DFT results

Calculations on anatase HfO2 with r2SCAN meta-GGA yield a density of 8.32 g/cm³ and a cohesive energy of 7.78 eV/atom. In the lab, HfO2 (monoclinic, P21/c) shows a cohesive energy of 7.81 eV per atom (atomization enthalpy at 298 K, thermochemical cycle). In the lab, HfO2 (phase not stated) shows a density of 10 g/cm³. With r2SCAN meta-GGA, we obtain for Bi2CaSiO6 (space group P2_1/c) a volume of 14.9 Å³/atom.